With r²SCAN, we obtain for a Ga atom (bonded to 4 O; 2.60 Å from the defect) at an O vacancy (charge 0; the missing O was bonded to 1 In, 1 Ga and 1 Zn; nearest metals Zn at 1.6 Å, Ga at 1.9 Å, In at 1.9 Å, Ga at 2.6 Å and Ga at 3.0 Å) in amorphous-phase InGaZnO4 (remark: such values missed their lab check; a learned potential made the glass; the sign means little, as η is near 1) a C_Q (e²qQ/h) of ⁷¹Ga of -16.7 MHz and a quadrupolar asymmetry parameter ηQ of 0.93.
With LAK on r²SCAN geometries, we obtain for an O atom (bonded to 1 In and 3 Ga at 1.91 to 2.33 Å) in In-Ga-O in the amorphous phase (In:Ga at. ratio 1:5) (defect-free, quenched sample 1) (remark: such values missed their lab check; a learned potential made the glass) a ¹⁷O quadrupolar coupling constant C_Q of -1.92 MHz.
Calculations on an ordered monolayer of the thiol C12H23F3S (R-SH → RS* + H*, R = 12,12,12-trifluorododecyl, H* on a surface anion) on clean (0001) facet of α-phase Al2O3 (2.56 molecules per nm², 1 per cell) with r²SCAN+rVV10 on rev-vdW-DF2 geometries (remark: not checked against measurements) yield a per-molecule reaction energy ΔEr (from the uncoated surface and gaseous reactant, ΔEr < 0 favorable) of -2.42 eV.
With rev-vdW-DF2//r²SCAN+rVV10, we obtain for the reaction O-[C3H9Si]* + Hf(MeCp)2Me2 → O-Hf(MeCp)2Me* + [C3H9Si]Me (Hf(MeCp)2Me2 = dimethylbis(methylcyclopentadienyl)hafnium) at a full inhibitor layer of (dimethylamino)trimethylsilane (bound by SiMe3(NMe2) + H* → SiC3H9* + C2H7N; 2.5 per nm²), less one molecule per cell, on OH-terminated amorphous HfO2 (6.7 OH nm⁻²) (1.19 nm² cell) (remark: not checked against measurements; one patch of a glass that a learned potential made) a reaction energy to the adsorbed products, relative to the separated reactants of 0.31 eV and a net reaction energy with reactants and products at infinite separation of -1.02 eV.
With rev-vdW-DF2 on r²SCAN+rVV10 geometries, we obtain for one Mg atom on free-standing graphene with a divacancy (remark: not checked against measurements; a trap on the path costs more to leave; leaving the opening costs more) a penetration barrier through the sheet from the landing site of 0.25 eV.
Calculations on randomly placed P atoms on Si sites in CoSi2 [Fm-3m] (5.8 per 100 lattice sites, or 9% of the Si sites, atoms at rest, averaged over directions) with PBEsol + Kubo-Greenwood (remark: not checked against measurements; the extrapolation to zero broadening is over 20% unsure) yield an electrical resistivity in the T → 0 limit of 4.3 uOhm cm and a residual resistivity per unit defect concentration of 0.74 μΩ cm per % of sites.
With ωB97M-V//ωB97X-D3(BJ), we obtain for gaseous MoCl5(OH) (name: pentachloro(hydroxo)molybdenum) a cation relaxation energy (E_rearranged − E_neutral geometry) of -2.10 eV and a change in anion energy upon geometry optimization from the neutral structure of -0.29 eV.
With HSE, we obtain for a Zn atom (bonded to 4 O at 1.93 to 2.02 Å; 7.0 Å into the amorphous In3GaZn2O8 from the interface) in a stack of a-HfO2/a-In3GaZn2O8 stack (remark: one small model of the interface) a ground-state IAO charge of Zn of 1.53 e.
Calculations on C on O's site in free-standing monolayer BiOCl with HSE (remark: a further charge may be stable) yield a most stable charge state for EF at midgap of 2 e, a most positive stable charge state of 2 e and a most negative thermodynamically stable charge of -2 e.
Calculations on HfO2:Zr in the polar orthorhombic phase at 75% cation substitution, the dopants filling adjacent (100) cation planes in turn (stress-free, Zr24Hf8O64 cell, uniform polarization reversal with oxygen crossing the cation planes, through Pbcm) with HSE06 on r²SCAN+rVV10 geometries (remark: not checked against measurements) yield a switching barrier Eb of 172.6 meV per formula unit.
With r²SCAN+rVV10, we obtain for the band of the bend of OH bonded to Hf and Si (one mode per cell) at the reacting site after the step O-H* + HfCl4 → O-HfCl3* + HCl on amorphous SiO2 surface with 4.1 OH groups per nm² (1.5 nm² cell) (remark: not checked against measurements; one small patch, and a learned potential made the glass; the product may have lower forms) a surface-normal component of the infrared intensity per cell of 89 km/mol.
With scalar-relativistic CCSD(T), we obtain for an isolated pair of neutral Li and Ar atoms (lowest electronic state found, relative to the separate atoms) (remark: not checked against measurements) a pair interaction energy at an interatomic distance of 2 Å of 0.533 eV, a pair interaction energy at an interatomic distance of 2.2 Å of 0.306 eV, a pair interaction energy at an interatomic distance of 2.4 Å of 0.206 eV, a pair interaction energy at an interatomic distance of 2.6 Å of 0.153 eV, a pair interaction energy at an interatomic distance of 2.8 Å of 0.117 eV and a pair interaction energy at an interatomic distance of 3 Å of 0.088 eV.
Calculations on the O atom (of those within 4 Å) whose 1s level changes most at an O vacancy holding one H (charge +1) in In-Zn-O in the amorphous phase (In:Zn at. ratio 1:3) with HSE06 on r²SCAN geometries (remark: such values missed their lab check; a learned potential made the glass; some sites aren't minima in HSE06; some sites include a lasting rearrangement of the glass) yield an average magnitude of C_Q = e²qQ/h for ¹⁷O across 12 sites of 3.39 MHz, a minimum magnitude of the ¹⁷O quadrupolar coupling constant C_Q over 12 sites of 1.16 MHz, a largest absolute ¹⁷O quadrupole coupling constant C_Q among 12 sites of 5.22 MHz and a site-to-site variation in the absolute ¹⁷O quadrupole coupling constant C_Q (1σ, 12 sites) of 1.16 MHz.
Calculations on atomic Cl adsorbed on bare WC(0001), ending in W (coverage 1.14 per nm²) with RPBE yield a shortest Cl_ads–W_surf bond distance of 2.52 Å.
Calculations on Be-doped polar orthorhombic ZrO2 (Pca2₁) with Be on 6.25% of cation sites and charge-compensating vacancies on 3.12% of O sites (stress-free, one quasi-random Zr30Be2O62 cell) with HSE (remark: not checked against measurements) yield a calculated Eg (counting any defect levels) of 5.20 eV.
With TASK on r²SCAN+rVV10 geometries, we obtain for a shorted capacitor of wurtzite Al0.67Sc0.33N (0001) on Ti-ended TiN(111) and under Al(111) (8 cation planes thick, ordered alloy with zigzag chains of the rarer cation, rock-salt TiN and fcc Al strained to fit the film, abrupt single-domain model) (remark: not checked against measurements; the bottom electrode is strained by up to 5.6%; an electrode reconstructed) a ΦBn(P↑) − ΦBn(P↓), averaged over both interfaces of -0.64 eV.
With DFT-LDA, we obtain for polar Pca2₁ HfO2 with cation-site Y and anion-site F fractions of 6.25% and 3.12% respectively (stress-free, one quasi-random Hf30Y2O62F2 cell, single domain, axis 1 the long one and 3 along the polarization as counted from fluorite) (remark: not checked against measurements) an e33 of -1.42 C m⁻², an e31 of -1.21 C m⁻², an e32 of -1.32 C m⁻², an e15 of -0.16 C m⁻² and an e24 of 0.68 C m⁻².
With r²SCAN+rVV10, we obtain for the band of the symmetric Si-H stretch of SiH3 bonded to Ge (one mode per cell) at the reacting site before the step SiH3* → SiH* + H2(g) (at two bonded surface atoms (Ge-SiH3 and Ge-H)) on otherwise H-saturated Si(110) surface (1.3 nm² cell) (remark: not checked against measurements; this method's intensities are noisy on Si and Ge, and weak ones by twofold or more) a surface-normal component of the infrared intensity per cell of 30 km/mol.
With transition-state theory on rev-vdW-DF2//r²SCAN+rVV10, we obtain for MoCl5 adsorbed on a full inhibitor layer of trimethoxy(propyl)silane (bound by Si(nPr)(OMe)3 + H* → SiC5H13O2* + CH4O; 1.8 per nm²) on O-terminated TiN(111) with 1 ML O on the sites of the next N layer and H on 1/3 of the O atoms (1.62 nm² cell) (remark: not checked against measurements; each molecule is taken to wait as the bound ion; the adsorbed precursor is ionized, so this holds only at about one per cell; with estimated vibrations) an Arrhenius desorption activation energy of the intact molecule at 400 °C of 1.35 eV, a log10[k_des,mol (s⁻¹)] at 250 °C of 3.8, a log10[k_des,mol (s⁻¹)] at 400 °C of 6.7 and a log10[k_des,mol (s⁻¹)] at 550 °C of 8.5.
Calculations on CH3I on Al-terminated RuAl(100) with r²SCAN+rVV10//rev-vdW-DF2 (remark: the same calculation in rev-vdW-DF2 missed its lab check on binding energies) yield a ΔG_ads (harmonic approximation, 200 °C, 10 Pa) of 0.56 eV, a ΔG_ads (harmonic approximation, 300 °C, 10 Pa) of 0.77 eV and a ΔG_ads (harmonic approximation, 400 °C, 10 Pa) of 0.98 eV.
Calculations on oxygen vacancy near the a-Al2O3/a-InGaZnO4 interface (4.3 Å into the amorphous Al2O3 from interface 1, at a site bonded to 4 Al) with HSE (remark: one site in one model; this method missed its lab check) yield an isotropic hyperfine coupling constant A_iso of the 27Al nucleus with the most spin density, charge state +1 of 226.9 MHz.
With HSE, we obtain for the La_Hf defect in ordered Hf0.5Zr0.5O2 [P21, no. 4] (an ordered alloy) (remark: not checked against measurements) a highest stable charge state of 1 e and a minimum stable charge q_min of -1 e.
Calculations on an O atom (bonded to 2 In and 2 Zn; 3.30 Å from the defect) at an O vacancy (charge 0; the missing O was bonded to 1 In, 1 Ga and 2 Zn; nearest metals In at 1.4 Å, Zn at 1.8 Å, Zn at 2.6 Å, Ga at 3.0 Å and Ga at 3.6 Å) in amorphous In-Ga-Zn oxide (In:Ga:Zn = 3:1:2) with HSE06 on r²SCAN geometries (remark: such values missed their lab check; a learned potential made the glass) yield a ¹⁷O quadrupolar coupling constant C_Q of -1.99 MHz.
With scalar-relativistic r²SCAN, we obtain for the Ag–Os pair (neutral atoms, isolated) (lowest electronic state found, classical scattering by the repulsive part of the potential, Os striking Ag at rest, by laboratory energy) (remark: not checked against measurements) a nuclear stopping cross section at 276 eV of 663 eV Å², a nuclear stopping cross section at 829 eV of 1310 eV Å², a nuclear stopping cross section at 2764 eV of 2590 eV Å² and a nuclear stopping cross section at 8291 eV of 4420 eV Å².
Calculations on bis(ethylcyclopentadienyl)ruthenium adsorbed on a full inhibitor layer of pentanenitrile (bound by BuCN → C5H8N* + ½ H2; 2.5 per nm²), less one molecule per cell, on Ru(0001) (clean surface) (1.57 nm² cell, gas at 10 Pa) with transition-state theory on rev-vdW-DF2//r²SCAN+rVV10 (remark: not checked against measurements; with estimated vibrations) yield a base-10 logarithm of the equilibrium fractional coverage of the intact adsorbate at 250 °C, without reactions of -4.6.
With r²SCAN, we obtain for an In atom (neighbours O at 2.06, 2.12, 2.15 and 2.17 Å; H at 1.82 Å; nearest metal Zn at 2.95 Å; 1.82 Å from the defect) at interstitial H (charge -1; as H on metal; nearest metals In at 1.8 Å, Ga at 2.7 Å, Ga at 2.7 Å, Zn at 2.8 Å and Zn at 2.9 Å) in amorphous indium gallium zinc oxide with an atomic ratio of In:Ga:Zn = 1:3:2 (remark: such values missed their lab check, which had only other elements; a learned potential made the glass; usually not the lowest form at this charge) a quadrupole coupling constant C_Q of ¹¹⁵In of -253 MHz and a quadrupolar asymmetry parameter ηQ of 0.40.
With B2GP-PLYP-D3(BJ)//ωB97X-D3(BJ), we obtain for the gas-phase dissociative ionization e⁻ + SnMe4 → SnMe3 + CH3⁺ + 2 e⁻ (remark: not checked against measurements) a thermochemical threshold at 0 K of 12.70 eV.
With ωB97X-D3(BJ), we obtain for the transition state of the gas-phase reaction CoCp(CO) + Si(OH)(NH2)3 → CoH(OSi(NH2)3)Cp(CO) (triplet path; second reactant: a molecular model of a silanol on nitride; surface modeled: silicon nitride) an imaginary frequency ν‡ (absolute value) of 569 1/cm, a length of the additional Co-N bond between the two reactants of 2.23 Å, a Mayer bond order (MBO) of the additional Co–N bond linking the reactants of 0.36, a total Hirshfeld charge of the reactant 1 fragment of 0.18 e and a summed atomic spin populations Σρ_spin of the reactant 1 fragment of 1.98.
With GGA-PBEsol, we obtain for the Sc_Ti defect in C54 titanium disilicide (remark: not checked against measurements) a lowest eigenvalue of the elastic dipole tensor (positive for lattice expansion) of 4.9 eV, a second-largest principal component of the elastic dipole tensor (positive if the defect expands the lattice) of 5.7 eV and a highest principal component of the elastic dipole tensor, P_max (positive for expansion of the host) of 7.7 eV.
With HSE, we obtain for interstitial C in Ge4Se3S [P-1] (an ordered alloy, with the pure elements as reservoirs) (remark: a lower state may be missing; not checked against measurements) a formation energy with the Fermi level at midgap of 3.03 eV, a stable charge state q at midgap EF of -2 e, an E_form at the VBM (q = +2) of 2.88 eV, an E_form at the VBM (q = 0) of 3.44 eV and an E_form at the VBM (q = -2) of 4.50 eV.
With HSE06 (relaxed in HSE06), we obtain for a V_O filled by one H in amorphous In-Ga-O, In:Ga = 1:2 (mean over sites) (remark: a learned potential made the glass; not checked against measurements; the RPA puts such levels lower in energy; some of its traps are shallow in r2SCAN, and may ionise in a larger cell) a trap depth Ec − Et (+/-) of -0.52 eV and an energy separation EC − ET for the +1/-1 transition, each charge state having made any downhill hop of -0.61 eV.
With r²SCAN, we obtain for a random wurtzite Ga0.75In0.25N alloy an average Bader charge of Ga of 1.66 e, an average Bader charge of In of 1.57 e and an average Bader charge of N of -1.64 e.